Computed values

DFT-HSE06 run on NaLiSn2Cl6 [R3] finished: computed smallest direct gap = 4.167 eV, harmonic mean of the directional hole effective masses = 1.454 m0
DFT-r2SCAN run on hexagonal CsTaF3 (cesium tantalum fluoride) [P6_3/mmc] finished: E_f = -2.34 eV/atom
DFT-r2SCAN run on monoclinic Pb3Ge5Se2Te6 [Cm], uniaxial strain ε = -0.5% along [100] finished: cell length a = 7.882 angstrom, lattice parameter b = 4.281 angstrom, unit-cell parameter c = 28.20 angstrom, density = 6.671 g/cm³, mean NN distance = 2.812 angstrom, minimum distance from Ge to its nearest neighbors = 2.561 angstrom
PET-OMat-S (machine-learned potential) run on gamma-MoC [P-6m2] finished: bulk modulus B = 347 GPa